Q: What does transition-state theory on optB88-vdW//r2SCAN+rVV10 give for the reaction [C2H3O2]* + RuCp2 → C5H5* + [C2H3O2]Ru(C5H5) (RuCp2 = bis(cyclopentadienyl)ruthenium) at a full inhibitor layer of acetic acid (bound by AcOH + OH* → C2H3O2* + H2O; 3.4 per nm²), less one molecule per cell, on a-SiO2 (4.1 OH/nm²) (1.45 nm² surface unit cell, gas-phase pressure of 10 Pa) (remark: not checked against measurements; from a constrained structure, not a true saddle; one patch of a glass that a learned potential made; the slab has a lower form; with estimated vibrations)?
A: The lg(k/s⁻¹) for the reaction starting from the adsorbed state, 250 °C is -14.6.

Q: What does transition-state theory on rev-vdW-DF2//r2SCAN+rVV10 give for the reaction MoCp2H2 → MoH(C5H5)2* + H* (MoCp2H2 = bis(cyclopentadienyl)dihydridomolybdenum) at a full inhibitor layer of butanethiol (bound by BuSH → C4H9S* + ½ H2; 5.9 per nm²), less one molecule per cell, on bare molybdenum(110) (1.54 nm² surface unit cell, gas-phase pressure of 10 Pa) (remark: not checked against measurements; from a constrained structure, not a true saddle; the inhibitors move aside, over an unknown barrier; the top may be a constrained point on the way into the layer; with estimated vibrations)?
A: The lg(k/s⁻¹) for the reaction starting from the adsorbed state, 250 °C is -2.0.

Q: What does transition-state theory on rev-vdW-DF2//r2SCAN+rVV10 give for the reaction N-H* + HfCl4 → N-HfCl3* + HCl at a full inhibitor layer of benzoic acid (bound by PhCOOH + NH2* → C7H5O2* + NH3; 4.3 per nm²) on a-Si3N4 with 4.3 NH2/nm² and 4.3 NH/nm² (1.16 nm² surface unit cell, gas-phase pressure of 10 Pa) (remark: not checked against measurements; from a constrained structure, not a true saddle; its edge-sharing tetrahedra may be unusually reactive; one patch of a glass that a learned potential made; the slab has a lower form; with estimated vibrations)?
A: The lg(k/s⁻¹) for the reaction starting from the adsorbed state, 250 °C is -20.2.

Task: estimate the transition-state theory on HSE06-D3(BJ)//r2SCAN+rVV10 result for the reaction MoOCl4 → MoOCl3* + Cl* (with one of the surface's O pulled off it and onto the Mo) on a-Ta2O5 (4.7 OH/nm²) (1.27 nm² surface unit cell, gas-phase pressure of 10 Pa) (remark: r2SCAN+rVV10 missed its lab check on sticking probabilities; a lower path may exist; includes a surface proton's move; one patch of a glass that a learned potential made; the slab has a lower form; with estimated vibrations).
Answer: lg(k/s⁻¹) for the reaction starting from the adsorbed state, 250 °C 9.5

Q: What does transition-state theory on optB88-vdW//r2SCAN+rVV10 give for the reaction Mo(CO)6 → Mo(CO)5* + CO at a full inhibitor layer of HCOOH (bound by HCOOH + OH* → CHO2* + H2O; 4.5 per nm²) on a-Al2O3 (7.2 OH/nm²) (1.11 nm² surface unit cell, gas-phase pressure of 10 Pa) (remark: not checked against measurements; from a constrained structure, not a true saddle; one patch of a glass that a learned potential made; the slab has a lower form; with estimated vibrations)?
A: The lg(k/s⁻¹) for the reaction starting from the adsorbed state, 250 °C is -10.9.

Q: What does transition-state theory on optB88-vdW//r2SCAN+rVV10 give for the reaction HfCl4 → HfCl3* + Cl* at a full inhibitor layer of butyl(dimethylamino)dimethylsilane (bound by SiMe2(nBu)(NMe2) → SiC8H20N* + ½ H2; 2.0 per nm²), less one molecule per cell, on bare W(110) (1.48 nm² cell, gas at 10 Pa) (remark: not checked against measurements; from a constrained structure, not a true saddle; the rate leaves out the wait in a deeper state, so may be far too fast; the top may be a constrained point on the way into the layer; with estimated vibrations)?
A: The lg(k/s⁻¹) for the reaction starting from the adsorbed state, 250 °C is 10.5.

Task: estimate the transition-state theory on rev-vdW-DF2//r2SCAN+rVV10 result for the reaction Si2H6 → SiH2(SiH3)* + H* (opening one of the surface's Si-Ge bonds) on Si0.5Ge0.5(100)-(2×1):Cl (1 Cl per dimer atom) (1.22 nm² surface unit cell, gas-phase pressure of 10 Pa) (remark: this method missed its lab check on sticking probabilities; a lower path may exist; a lower, reacted state exists; one random arrangement of the alloy; with estimated vibrations).
Answer: lg(k/s⁻¹) for the reaction starting from the adsorbed state, 250 °C -5.6

Q: What does transition-state theory on ωB97M-V//r2SCAN+rVV10 give for the reaction O-[C6H11]* + HfCl4 → O-HfCl3* + [C6H11]Cl at a full inhibitor layer of 3-hexyne (bound by hexyne + H* → C6H11*; 2.5 per nm²), less one molecule per cell, on amorphous HfO2 with 6.7 OH per nm² (1.19 nm² cell, gas at 10 Pa) (remark: not checked against measurements; one patch of a glass that a learned potential made; with estimated vibrations)?
A: The lg(k/s⁻¹) for the reaction starting from the adsorbed state, 250 °C is -7.3.

Task: estimate the transition-state theory on optB88-vdW//r2SCAN+rVV10 result for the reaction MoO2Cl2 → MoO2Cl* + Cl* at a full inhibitor layer of ethanol (bound by EtOH → C2H5O* + ½ H2; 5.7 per nm²) on bare Ru(0001) (1.57 nm² cell, gas at 10 Pa) (remark: not checked against measurements; from a constrained structure, not a true saddle; the adsorbed precursor is ionized, so this holds only at about one per cell; the inhibitors move aside, over an unknown barrier; the top may be a constrained point on the way into the layer; with estimated vibrations).
Answer: lg(k/s⁻¹) for the reaction starting from the adsorbed state, 400 °C 6.4

Task: estimate the transition-state theory on optB88-vdW//r2SCAN+rVV10 result for the reaction [C4H9S]* + SiH2I2 → I* + [C4H9S]SiH2I* at a full inhibitor layer of butanethiol (bound by BuSH → C4H9S* + ½ H2; 5.6 per nm²), less one molecule per cell, on clean TiN(100) surface (1.78 nm² surface unit cell, gas-phase pressure of 10 Pa) (remark: not checked against measurements; other bonds change too; the reference layer relaxed to a lower form; with estimated vibrations).
Answer: lg(k/s⁻¹) for the reaction starting from the adsorbed state, 400 °C 3.1

Task: estimate the transition-state theory on optB88-vdW//r2SCAN+rVV10 result for the reaction MoOF5* + H2 → MoHF5(OH)* on amorphous TiO2 with 4.1 OH per nm², carrying the product of O-H* + MoF6 → O-MoF5* + HF (with that O pulled off the surface in the product's settled form) (1.46 nm² surface unit cell, gas-phase pressure of 10 Pa) (remark: not checked against measurements; one patch of a glass that a learned potential made; the precursor's own reaction is doubtful; the reference surface relaxed to a lower form; with estimated vibrations).
Answer: lg(k/s⁻¹) for the reaction starting from the adsorbed state, 250 °C -11.9

Task: estimate the transition-state theory on optB88-vdW//r2SCAN+rVV10 result for the reaction Hf(NMe2)4 → HfC8H24N4(H)* (in which the surface's O-H bond parts, with what it took from the surface in brackets; Hf(NMe2)4 = tetrakis(dimethylamido)hafnium) on amorphous Si2N2O substrate exposing 1.7 NH2, 3.4 OH and 3.4 NH sites per square nanometer (1.18 nm² surface unit cell, gas-phase pressure of 10 Pa) (remark: r2SCAN+rVV10 missed its lab check on sticking probabilities; crowded by its periodic images; from a constrained structure, not a true saddle; its edge-sharing tetrahedra may be unusually reactive; one patch of a glass that a learned potential made; the adsorbed molecule has a nearly broken bond; the slab has a lower form; with estimated vibrations).
Answer: lg(k/s⁻¹) for the reaction starting from the adsorbed state, 250 °C 11.0